Simulation summary

DFT (LDA) gives a neutral vacant zirconium site (VZr) in rutile-type ZrO$_{2}$ (periodic cell with 24 atoms) a total spin magnetic moment of the cell of 4 Bohr magnetons and a maximum local spin moment of 0.692 Bohr magnetons.
DFT-PBEsol gives chlorine-site sulfur (SCl) in tetragonal Li$_{2}$ZnCl$_{4}$ (lithium zinc chloride) (I4$_{1}$/amd, no. 141) (substitution level 1/16) (remark: doubtful) a total spin magnetic moment of the cell of 1 Bohr magnetons and a maximum local spin moment of 0.417 Bohr magnetons.
DFT-PBE predicts that Si substituting for P (next to 4 Ga) in Ga3AlP4 (P-4m2) (1 in 16) (remark: doubtful) has a total spin magnetic moment of the cell of 0.256 Bohr magnetons and a maximum local spin moment of 0.038 Bohr magnetons.
DFT-PBEsol predicts that hafnium-site niobium (NbHf) (next to 2 N and 4 O) in orthorhombic Hf$_{3}$N$_{2}$O$_{3}$ (Cmcm, no. 63) (substitution level 1/12) has a total spin magnetic moment of the cell of 1 Bohr magnetons and a maximum local spin moment of 0.390 Bohr magnetons.